Computed values

According to harmonic transition-state theory on RPBE//rev-vdW-DF2, the reaction MoCpN(CO)2* → MoCpN(CO)* + CO* on Mo(110) has a log10 of the rate constant of the forward reaction in s⁻¹ at 200 °C of 3.0, a log10 of the rate constant of the forward reaction in s⁻¹ at 300 °C of 4.9, a log10 of the rate constant of the forward reaction in s⁻¹ at 400 °C of 6.1 and a log10(k_rev/s⁻¹) at 300 °C, per site at unit coverages of 6.2.

At the r²SCAN+rVV10 level, the reaction Si3H8 → SiH(SiH3)2* + H* on amorphous Al2O3 film surface with an areal OH density of 7.2/nm² (1.11 nm² cell) (remark: this method missed its lab check on barriers; a higher saddle may lie on the way; one patch of a glass that a learned potential made; the slab has a lower form) shows a ΔE‡ relative to the separated reactants of 0.66 eV.

At the B2GP-PLYP-D3(BJ)//ωB97X-D3(BJ) level, the gas-phase dissociative electron attachment e⁻ + BCl2I → BCl2⁻ + I (remark: not checked against measurements) shows a thermodynamic threshold (T = 0 K) of 2.16 eV.

At the r²SCAN on r²SCAN+rVV10 geometries level, intact adsorbed SiMe2(NMe2)2 on (101)-oriented α-cristobalite SiO2 with a single-silanol surface concentration of 4.9 × 10¹⁴ cm⁻² (coverage 0.61 per nm²) shows an E_vac(with adsorbate) − E_vac(without adsorbate) of -0.60 eV.